Simulation summary

At the PBEsol on r²SCAN geometries level, the recoil ejection of Si from the surface of amorphous SiO2 grafted with 4.1 Si-CH3 per nm² (Si atom 5.60 Å below the topmost atom, with 4 Si-O bonds to the surface, recoil along the outward surface normal, 1.45 nm² cell, 0 K) (remark: not checked against measurements; a learned potential made the glass) shows an energy to remove a neutral Si atom to infinity without relaxation of 21.42 eV. According to HSE06 on r²SCAN geometries, the recoil ejection of Si2HCl3 from the surface of initially bare Si(100), with buckled dimers (p(2×2)), then modified (added HCl: 6.8 per nm²) (kick along the outward normal to the group Si2HCl3 as a whole, which has 2 Si-Si bonds to the surface and whose Si lies 3.16 Å below the highest atom, 1.18 nm² cell at 0 K) (remark: the same calculation in r2SCAN missed its lab check on differences between elements' cohesive energies) has an energy to remove a neutral Si2HCl3 fragment to infinity without any relaxation of 4.82 eV. According to RPBE on r²SCAN geometries, the recoil ejection of Cl from the surface of pristine W(110) after an uptake of 14.2 Cl atoms nm⁻² (T = 0 K, cell area A = 0.85 nm², outward recoil ⊥ surface, outermost Cl bound to 1 surface W) (remark: the same calculation in r2SCAN missed its lab check on differences between elements' cohesive energies) has an energy to remove a neutral Cl atom to infinity without relaxation of 3.79 eV. At the RPBE on r²SCAN geometries level, the recoil ejection of HfCl2 from the surface of m-HfO2(-111) surface, modified from bare by replacing O with 2 Cl (5.3 nm⁻²) (kick along the outward normal to the entire HfCl2 group with the ligands it shares with neighbours, 4 Hf–O and 2 Cl–Hf surface bonds, Hf 5.73 Å beneath the top atom, cell area 1.31 nm², 0 K) (remark: not checked against measurements) shows an energy to remove a neutral HfCl2 fragment to infinity without any relaxation of 15.23 eV. At the r²SCAN+rVV10 on r²SCAN geometries level, the recoil ejection of MgF from the surface of initially bare MgO(100) surface with O replaced by 2 F (5.7 per nm²) (kick along the outward surface normal applied to MgF as a unit, bridging ligands included, 1 Mg-O, 3 Mg-F and 2 F-Mg surface bonds, Mg 0.16 Å beneath the topmost atom, 1.41 nm² supercell, T = 0 K) (remark: not checked against measurements) shows an energy to remove a neutral MgF fragment to infinity without any relaxation of 10.27 eV. According to r²SCAN+rVV10 on r²SCAN geometries, the recoil ejection of GeBr from the surface of pristine Ge(100) in the p(2×2) buckled-dimer reconstruction after an uptake of 6.3 Br atoms nm⁻² (recoil group: whole GeBr, direction: outward normal, Ge-Ge bonds to surface: 3, depth of group's Ge below highest atom: 2.18 Å, cell: 1.28 nm², temperature: 0 K) (remark: the same calculation in r2SCAN missed its lab check on differences between elements' cohesive energies) has an energy to remove a neutral GeBr fragment to infinity without any relaxation of 5.10 eV. According to PBEsol on r²SCAN geometries, the recoil ejection of AlF from the surface of pristine Al(110) after an uptake of 6.7 F atoms nm⁻² (kick along the outward normal to the group AlF as a whole with ligands that it shared with its neighbours, which has 7 Al-Al and 1 F-Al bonds to the surface and whose Al lies 3.85 Å below the highest atom, 0.90 nm² cell at 0 K) (remark: the same calculation in r2SCAN missed its lab check on differences between elements' cohesive energies) has an energy to remove a neutral AlF fragment to infinity without any relaxation of 3.98 eV. At the RPBE on r²SCAN geometries level, the recoil ejection of Ti from the surface of initially bare TiN(100), then modified (N replaced by O: 5.6 per nm²) (kick along the outward normal to the Ti atom, which has 3 Ti-N and 2 Ti-O bonds to the surface and lies 0.27 Å below the highest atom, 0.71 nm² cell at 0 K) (remark: not checked against measurements; the free atom's calculated spin isn't the real one's) shows an energy to remove a neutral Ti atom to infinity without relaxation of 7.40 eV. At the r2SCAN meta-GGA level, the recoil ejection of N from the surface of pristine Mo(110) after an uptake of 4.8 N atoms nm⁻² (topmost N, bonded to 3 Mo atoms of the slab, initial velocity along the outward normal, 0.84 nm² supercell, T = 0 K) (remark: this method missed its lab check on differences between elements' cohesive energies) shows an energy to remove a neutral N atom to infinity without relaxation of 7.15 eV. According to RPBE on r²SCAN geometries, the recoil ejection of H from the surface of Si0.5Ge0.5(100)-(2×1), with one H on each dimer atom, then modified (added HCl: 2.4 per nm²) (kick along the outward normal to the H atom, which has 1 H-Ge bond to the surface and lies 1.84 Å below the highest atom, 1.22 nm² cell at 0 K) (remark: not checked against measurements) has an energy to remove a neutral H atom to infinity without relaxation of 2.95 eV. At the RPBE on r²SCAN geometries level, the recoil ejection of Ga from the surface of clean (10-10) surface of GaN (Ga atom 0.26 Å below the topmost atom, with 3 Ga-N bonds to the surface, recoil along the outward surface normal, 0.99 nm² cell, 0 K) (remark: not checked against measurements) shows an energy to remove a neutral Ga atom to infinity without relaxation of 7.70 eV. At the HSE06 on r²SCAN geometries level, the recoil ejection of O from the surface of bare m-ZrO2(-111) surface (recoil of the topmost O atom (2 O-Zr bonds to the surface) at 25° to the outward normal, random open azimuth, 1.33 nm² supercell at 0 K) (remark: not checked against measurements) shows an energy to remove a neutral O atom to infinity without relaxation of 9.18 eV.